First-principles data

## zinc-blende InP (F-43m), vacancy of In next to a vacancy of P, charge -1, spin 1/2, about C3v symmetry, nucleus: P with 3 In at 2.51 to 2.53 Å, 4.83 Å from the atom with the most spin, mean of 3 alike
DD-PBE0 on HSE06 geometries results
remark: this charge is never the stable one; the isotropic part lacks core polarization
³¹P Fermi contact hyperfine constant: 1.99 MHz
axial hyperfine parameter b of phosphorus-31 (with A∥ = a + 2b): 0.86 MHz

## zinc-blende GaP (F-43m), Ga-site vacancy, charge -2, spin 1/2, about C3v symmetry, nucleus: P with 4 Ga at 2.36 to 2.39 Å, 3.83 Å from the atom with the most spin, mean of 3 alike
HSE06 results
remark: the isotropic part lacks core polarization
³¹P Fermi contact hyperfine constant: 44.1 MHz
axial hyperfine parameter b of phosphorus-31 (with A∥ = a + 2b): 16.2 MHz

## 4H-SiC (P63mc), P on C's site next to a vacancy of C, 4H polytype, charge +2, spin 1/2, on the quasi-cubic site of C and the quasi-cubic site of C, about C1 symmetry, nucleus: P with 4 Si at 2.16 to 2.21 Å, part of the defect, 3.56 Å from the atom with the most spin
PBEsol on HSE06 geometries results
remark: the isotropic part lacks core polarization; in a test radical the isotropic part was over 25% off the all-electron value
³¹P Fermi contact hyperfine constant: 4.70 MHz
axial hyperfine parameter b of phosphorus-31 (with A∥ = a + 2b): 5.17 MHz

## α-quartz SiO2 (P3221), As substitutional on Si neighboring a P substitutional on Si, charge +1, spin 1/2, about C1 symmetry, nucleus: P with 4 O at 1.52 to 1.54 Å, part of the defect, 3.14 Å from the atom with the most spin
PBEsol on HSE06 geometries results
remark: this charge is never the stable one; the isotropic part lacks core polarization; in a test radical the isotropic part was over 25% off the all-electron value
³¹P Fermi contact hyperfine constant: 3.56 MHz
axial hyperfine parameter b of phosphorus-31 (with A∥ = a + 2b): 5.58 MHz

## β-Si3N4, P substitutional on Si neighboring a P substitutional on Si, charge +1, spin 1/2, about C1 symmetry, nucleus: P with 4 N at 1.58 to 1.67 Å, part of the defect, 3.11 Å from the atom with the most spin
DD-PBE0 on HSE06 geometries results
remark: this charge is never the stable one; the isotropic part lacks core polarization
³¹P Fermi contact hyperfine constant: 115 MHz
axial hyperfine parameter b of phosphorus-31 (with A∥ = a + 2b): 16.1 MHz

## monoclinic HfO2 (P21/c), P on Hf's site, charge 0, spin 1/2, about C1 symmetry, nucleus: P with 3 O at 1.57 to 1.59 Å, part of the defect and with the most spin
r2SCAN on HSE06 geometries results
remark: this charge is never the stable one; the isotropic part lacks core polarization
³¹P Fermi contact hyperfine constant: 3391 MHz
axial hyperfine parameter b of phosphorus-31 (with A∥ = a + 2b): 184 MHz

## sinoite (Si2N2O), P substitutional on Si neighboring H in an interstitial position, charge +1, spin 1/2, about C1 symmetry, nucleus: P with 1 O at 1.55 Å and 3 N at 1.64 Å, part of the defect, 3.09 Å from the atom with the most spin
PBEsol on HSE06 geometries results
remark: this charge is never the stable one; the isotropic part lacks core polarization; in a test radical the isotropic part was over 25% off the all-electron value
³¹P Fermi contact hyperfine constant: 0.78 MHz
axial hyperfine parameter b of phosphorus-31 (with A∥ = a + 2b): 1.20 MHz